## ThTe (Pm-3m)
GGA-PBEsol results
logarithmic average phonon frequency ω_log with spin-orbit coupling: 12.2 meV
product λ⟨ω²⟩ of EPC constant and mean square phonon frequency (SOC included): 18 meV²

## RaAgAu (P6̄m2)
GGA-PBEsol results
logarithmic average phonon frequency ω_log with spin-orbit coupling: 6.5 meV
product λ⟨ω²⟩ of EPC constant and mean square phonon frequency (SOC included): 14 meV²